{"formula": "HfZr2In3", "sg": "Cmmm", "xc": "DFT-r2SCAN", "mean Bader charge (Hf) [e]": 0.77, "mean Bader charge (Zr) [e]": 0.88, "mean Bader charge (In) [e]": -0.84}
{"formula": "(NH4)2NbOF5", "sg": "C2/c", "xc": "r2SCAN+rVV10", "nearest neighbours (N–H) [Å]": 1.02, "nearest neighbours (H–F) [Å]": 1.73, "nearest neighbours (Nb–O) [Å]": 1.75, "nearest neighbours (Nb–F) [Å]": 1.93}
{"formula": "Eu2BiS4", "sg": "Pnma", "xc": "DFT-r2SCAN", "electrons per atom (filled shells, S 3p)": 4.7, "band centre from the Fermi level (filled shells, S 3p) [eV]": -2.50}
{"formula": "triclinic Cu(SCN)2 (cupric thiocyanate)", "sg": "P-1", "xc": "r2SCAN+rVV10", "elastic constant (C44) [GPa]": 4.4, "elastic constant (C55) [GPa]": 8.5, "elastic constant (C66) [GPa]": 14.6, "elastic constant (C14) [GPa]": -1.0, "elastic constant (C15) [GPa]": -0.8, "elastic constant (C16) [GPa]": 4.1}
{"formula": "monoclinic ZnCoF4", "sg": "C2/c", "xc": "r2SCAN+U", "elastic constant (C44) [GPa]": 26.7, "elastic constant (C55) [GPa]": 49.2, "elastic constant (C66) [GPa]": 7.0, "elastic constant (C15) [GPa]": 9.4, "elastic constant (C25) [GPa]": -8.7, "elastic constant (C35) [GPa]": -15.2}
{"formula": "Cs4KCd3F12", "sg": "Im-3m", "xc": "DFT-HSE06", "theoretical band gap [eV]": 0.00}
{"formula": "Ca2SnS", "sg": "R-3m", "xc": "r2SCAN+rVV10", "elastic constant (C11) [GPa]": 78.9, "elastic constant (C12) [GPa]": 27.7, "elastic constant (C13) [GPa]": 28.1, "elastic constant (C33) [GPa]": 116, "elastic constant (C44) [GPa]": 39.8, "elastic constant (C14) [GPa]": 14.6}
{"formula": "orthorhombic Co2HfGe", "sg": "Cmcm", "xc": "DFT-r2SCAN", "quadrupole coupling size (Hf) [MHz]": 1168, "highest NQR line (Hf) [MHz]": 249, "field gradient Vzz (Ge) [×10²¹ V/m²]": 7.46, "field gradient's asymmetry (Ge)": 0.03, "quadrupole coupling size (Ge) [MHz]": 35.3, "highest NQR line (Ge) [MHz]": 5.89}
{"formula": "triclinic C20H17GeN", "sg": "P-1", "xc": "DFT-HSE06", "theoretical band gap [eV]": 4.93}
{"formula": "tetragonal Sr5ZrTi4O15", "sg": "P4/mmm", "xc": "r2SCAN+SOC", "valence spin splitting [meV]": 0.00, "valence spin splitting coefficient α [eV Å]": 0.00, "conduction spin splitting [meV]": 0.00, "conduction spin splitting coefficient α [eV Å]": 0.00}
{"formula": "orthorhombic Pd2SnGe", "sg": "Pmn21", "xc": "DFT-r2SCAN", "unscreened plasma energy of free electrons [eV]": 4.93, "least unscreened plasma energy over polarisations [eV]": 4.57, "lowest plasmon [eV]": 15.67, "plasmonic quality −ε1/ε2 at 633 nm": 0.04, "sunlight absorbed by an opaque piece [%]": 39, "daylight through a 10 nm film [%]": 18}
{"formula": "artroeite (PbAl(OH)2F3)", "xc": "DFT-HSE06", "theoretical band gap [eV]": 5.93}
{"formula": "monoclinic La8IrPt2", "sg": "C2/m", "xc": "DFT-r2SCAN", "energy of formation [eV/atom]": -0.66}
{"formula": "rhombohedral Y2Ni3Rh", "sg": "R-3m", "xc": "DFT-r2SCAN", "colour CIELAB (L*)": 82, "colour CIELAB (a*)": -2, "colour CIELAB (b*)": 2, "colour CIELAB (C*)": 3}
{"formula": "orthorhombic NbGe2 (niobium digermanide)", "sg": "Fddd", "xc": "DFT-r2SCAN", "field gradient Vzz (Nb) [×10²¹ V/m²]": 4.98, "field gradient's asymmetry (Nb)": 0.26, "quadrupole coupling size (Nb) [MHz]": 38.5, "highest NQR line (Nb) [MHz]": 6.38, "field gradient Vzz (Ge) [×10²¹ V/m²]": -11.5, "field gradient's asymmetry (Ge)": 0.21}
{"formula": "TiNbAl2", "sg": "I-4m2", "xc": "DFT-r2SCAN", "absorption of a small sphere in water (400 to 700 nm) [μm²/μm³]": 13, "absorption of a small sphere in water (700 to 1350 nm) [μm²/μm³]": 5.0}